| crystal | system | theory | remark | result |
|---|---|---|---|---|
| α-cristobalite SiO2(101) with OSiMe3 and OH coverages of 2.4 and 2.4 nm⁻² | N atom (in a molecule with no bond to the surface; bonded to 2 H and C; accepting an H bond from O, donating 2 H bonds to O) of intact adsorbed (3-aminopropyl)triethoxysilane, θ = 0.61 nm⁻² | r²SCAN+rVV10 | one of several forms of this termination | length of the shortest nitrogen–hydrogen bond 1.01 angstrom; longest N–H bond length 1.02 angstrom; length of the N–C bond 1.46 angstrom; H···A distance as acceptor A in O–H···A 1.52 angstrom; min. donated HB length (H···O) 2.13 angstrom; vertical distance above the highest heavy atom of the adsorbate-free surface -1.9 angstrom |
| amorphous Si2N2O with 1.7 NH2, 3.4 OH and 3.4 NH per nm² | surface N atom (bonded to 3 H and Si; donating an H bond to F, donating an H bond to N; 0.5 Å below the adsorbate-free surface's top heavy atom) beside intact adsorbed WF6, coverage 0.85 per nm² | r²SCAN+rVV10 | one small patch, and a learned potential made the glass; the surface is metastable, as it has a lower form; a bond of the surface opens | length of the shortest nitrogen–hydrogen bond 1.02 angstrom; longest N–H bond length 1.05 angstrom; length of the N–Si bond 1.81 angstrom; H···F distance as donor D in D–H···F 1.57 angstrom; H···N distance as donor D in D–H···N 2.14 angstrom |